Calculated properties

## N on O's site near the interface of amorphous SiO2 on amorphous InGaZnO4 (model 2), 6.4 Å into the amorphous InGaZnO4 from interface 1
HSE results
remark: one site in one model; shallow levels aren't counted; includes a wider rearrangement of the stack; a more oxidized form may be more stable
lowest-formation-energy charge state with the Fermi level at the valence band edge of amorphous InGaZnO4: 5 e

## nitrogen on the oxygen site near the interface of a-Al2O3 on a-InGaZnO4, depth in a-InGaZnO4 = 0.6 Å, relative to interface 2
HSE results
remark: one site in one model; shallow levels aren't counted; includes a wider rearrangement of the stack; a more oxidized form may be more stable; its depth differs with its charge
lowest-formation-energy charge state with the Fermi level at the valence band edge of amorphous InGaZnO4: 5 e
q at EF = E_CBM of amorphous InGaZnO4: -1 e

## interstitial O near the interface of amorphous HfO2 on amorphous InGaZnO4, 3.2 Å into the amorphous HfO2 from interface 2, bonded to 1 Hf + 1 O at charge +2, bonded to 1 Ga + 2 In + 1 Zn at charge -2
HSE results
remark: one site in one model; shallow levels aren't counted; the defect moves or rebonds away from this site; its depth differs with its charge
lowest-formation-energy charge state with the Fermi level at the valence band edge of amorphous InGaZnO4: 2 e
q at EF = E_CBM of amorphous InGaZnO4: -2 e